First-principles data

NbZrCN (space group P4/nmm, tetragonal) was studied in phonons alone in r²SCAN, at 300 K, where its electron λ_mfp (300 K, r2SCAN) equals 2.6 nm. Pd₅Te₄ (palladium telluride) (space group Pmm2, orthorhombic) was studied in r²SCAN, where its rigidity modulus equals 14 GPa and its Young's modulus equals 38 GPa. Within r²SCAN, BeSi3As2 (space group I-4m2) (temperature: 300) is found to have a r2SCAN Boltzmann-transport lattice thermal conductivity κ_l along the best-conducting direction at 300 K of 85.60 W/(m K), an isotopically pure average lattice thermal conductivity at 300 K (r2SCAN, BTE) of 75.52 W/(m K), a proportion of heat-carrying phonon scattering due to four-phonon interactions in an r2SCAN BTE calculation at 300 K of 7.0 %, a Λ_50 at 300 K (phonon BTE, r2SCAN) of 215.8 nm, a r2SCAN-BTE κ_l ∥ a at 300 K of 85.60 W/(m K) and a lattice thermal conductivity along the b axis at 300 K (BTE, r2SCAN) of 85.60 W/(m K). Within r²SCANh, GaSiAs (space group P41212) is found to have a net magnetic moment μ of 0.00 μB/atom. Within r²SCAN, α-SnS (space group Pnma, orthorhombic) is found to have an enthalpy of formation of -0.48 eV/atom. Experimentally, it has a formation enthalpy of -24 kcal/mol (herzenbergite). Within isotropic Eliashberg theory in r²SCAN, Rh2B (space group Pbcn) (spin-orbit: if heavy) is found to have an isotropic Eliashberg T_c of 0.4 K. Within r²SCAN, SrTaN₂ (strontium tantalum nitride) (space group R3̄m, rhombohedral) is found to have a transport spin polarization (negative if minority spins dominate) of 0.00 %, a lowest intraband plasma frequency over all polarization directions of 4.17 eV, a largest principal plasma frequency of 5.51 eV, a ρλ of 12.2 10⁻¹⁶ Ω m², a best-axis resistivity scaling figure of merit ρ_0 × λ of 10.5 10⁻¹⁶ Ω m² and a highest ρλ among the transport axes of 18.1 10⁻¹⁶ Ω m². RbLi₂I₃ (rubidium lithium iodide) (space group Pmn2₁, orthorhombic) was studied in HSE, where its calculated minimum vertical gap between the valence and conduction bands equals 4.65 eV. TiV2O7 (space group Cmmm) was studied in r²SCAN+U, where its calculated bandgap energy equals 2.45 eV. Within r²SCAN, Li₄Bi₂O (lithium bismuth oxide) (space group I4/mmm, tetragonal) is found to have a spectral width of the transparent region above the lowest plasmon frequency of 0.00 eV, a hyperbolic window width ΔE of 2.34 eV, a CIE 1976 a,b chroma of 5, a L* of 89, an a* (redness/greenness) of -3 and a b* of 5. the In₄CaSrSb₂As₂(101) surface (space group P2₁/m, monoclinic) was studied in r²SCAN+rVV10, where its surface energy σ equals 0.73 J/m2. Within r²SCAN, the Pd-Tl compound PdTl (space group P6₃/mmc, hexagonal) is found to have a K_0 of 85 GPa. Cs₂Zn₃Se₄ (cesium zinc selenide) (space group Ibam, orthorhombic) was studied in HSE, where its calculated minimum vertical gap between the valence and conduction bands equals 3.21 eV, its crystallographic density D_x equals 4.87 g/cm3 and its decomposition energy ΔE_d (compound minus competing phases) equals -30 meV/atom. LiScS2 (space group R-3m) (temperature: 300, grain: 20) was studied in Boltzmann equation in PET-MAD, on a structure that the potential relaxed and DFT didn't, where its direction-averaged lattice thermal conductivity at 300 K from the phonon BTE with a machine-learning interatomic potential equals 5.54 W/(m K), its maximum directional lattice thermal conductivity κ_lat at T = 300 K (BTE with MLIP force constants) equals 7.18 W/(m K), its lattice thermal conductivity along the least conductive direction at 300 K (BTE, machine-learned potential) equals 2.25 W/(m K), its anisotropy factor κ_lat(max)/κ_lat(min) at T = 300 K from the BTE with MLIP force constants equals 3.20, its average lattice thermal conductivity without isotope scattering at 300 K from the Boltzmann transport equation with a machine-learned interatomic potential equals 5.57 W/(m K) and its mean relative phonon linewidth at 300 K (BTE, machine-learning potential) equals 3.80 %. BaPdP (barium palladium phosphide) (space group P2₁/c, monoclinic) was studied in r²SCAN+rVV10, where its r2SCAN Boltzmann-transport lattice thermal conductivity κ_l along the best-conducting direction at 300 K equals 3.25 W/(m K). Al₆Au₅HgMg₁₁LiO₂₄ (space group P1̄, triclinic) was studied in r²SCAN with independent particles and HSE06's gap, at long wavelengths, where its long-wavelength birefringence in the independent-particle approximation equals 0.253 and its long-wavelength refractive index (IPA) equals 2.22. Within HSE, Ag3Cu3Ta2Te8 (space group R3m) is found to have a calculated bandgap energy of 1.80 eV. Within r²SCAN, Rh₅Al₃Mn₂Be₂Se₁₆ (space group P2, monoclinic) is found to have an upshift of the highest-wavenumber Raman line at 1% compressive linear strain of 27.7 cm⁻¹. Within r²SCAN, MgNb₂Co₃Sb₃ (magnesium niobium cobalt antimonide) (space group Imm2, orthorhombic) (temperature: 300) is found to have a lattice thermal conductivity along [001] at 300 K obtained by solving the BTE with r2SCAN force constants of 14.78 W/(m K). BiPtRh₃Y₄Te₃ (space group R3m, rhombohedral) was studied in r²SCAN+rVV10, where its net magnetic moment μ equals 0.00 μB/atom. TlSbP₂S₆ (space group P2₁, monoclinic) was studied in r²SCAN, where its enthalpy of formation equals -0.39 eV/atom. Within Boltzmann equation in r²SCAN+rVV10, Sn₃SeS₂ (space group Pnma, orthorhombic) (temperature: 300) is found to have an average lattice thermal conductivity at 300 K from the Boltzmann transport equation with r2SCAN of 1.71 W/(m K), a r2SCAN BTE phonon thermal conductivity κ_ph in the direction of poorest heat conduction at 300 K of 0.91 W/(m K), a highest-to-lowest directional ratio of lattice thermal conductivity κ_l at 300 K obtained by solving the BTE with r2SCAN force constants of 3.41, a mean relative spectral width of the phonon modes at 300 K from Boltzmann transport theory at the r²SCAN level of 2.13 % and a relative coherence contribution to the lattice thermal conductivity at 300 K (BTE, r2SCAN) of 9.28 %. Within r²SCAN, the (312̄) surface plane of Zr₄S₅ (zirconium sulfide) (space group C2/m, monoclinic) is found to have a surface energy σ of 0.59 J/m2. Within HSE, AlBe₂PSe₂ (space group Cmc2₁, orthorhombic) is found to have a calculated bandgap energy of 3.38 eV.